Ag₂AlBS₄ (C2, No. 5)
functional: GGA-PBEsol
lattice constant a: 7.741 Å
lattice constant b: 9.672 Å
lattice constant c: 5.474 Å
density: 4.375 g/cm³
mean distance to the nearest neighbour: 2.117 Å
mean distance from Ag to its 4 nearest neighbours: 2.506 Å

Ni₃Bi₂Se₂ (I2₁3, No. 199), neutral nickel-on-selenium antisite, 28-atom supercell
functional: rMS-RPBEl
density of states within about 0.4 eV of the Fermi level: 0.467 states/eV per atom

AlB2-type ZrB₂, zinc dopant on a zirconium site, 1 out of 8
functional: r2SCAN+rVV10
density of states within about 0.4 eV of the Fermi level: 0.125 states/eV per atom

Y₂Co₃Rh (R3̄m, No. 166)
functional: LDA
remark: not the ground state; doubtful
volume: 14.5 Å³ per atom

NiSe (R3̄m, No. 166), antimony dopant on a nickel site, 1 out of 14
functional: r²SCAN
density of states within about 0.4 eV of the Fermi level: 0.732 states/eV per atom

Ta₄WRu, (110)-oriented film, around 9 Å in thickness
functional: GGA-PBEsol
density of states within about 0.2 eV of the Fermi level: 0.808 states/eV per atom

SrLa₅In₆ (Immm, No. 71)
functional: BLYP
density of states within about 0.4 eV of the Fermi level: 0.823 states/eV per atom

VSiGe (P3₁12, No. 151)
functional: optB86b-vdW
density of states within about 0.4 eV of the Fermi level: 0.495 states/eV per atom

Sr2ZrTiO6 (I4/m), (100) surface, 8.4 Å film
functional: rigid-ion Morse (force field)
surface energy: 1.72 J/m²

HfZrCS (P3̄m1, No. 164), neutral sulfur vacancy, 32-atom supercell
functional: rev-vdW-DF2
density of states within about 0.4 eV of the Fermi level: 0.267 states/eV per atom

LaZnPO (P4/nmm, No. 129), (1 0 1)-oriented surface, 3.6 Å thick film
functional: GGA-PBEsol
ionization potential: 3.98 eV

alpha-Y₂Si₂O₇, neutral oxygen vacancy (site 4 of 14), 44-atom supercell, referenced to the pure elements
functional: LDA
remark: doubtful: it includes the strain energy of another functional's geometry
defect formation energy: 6.33 eV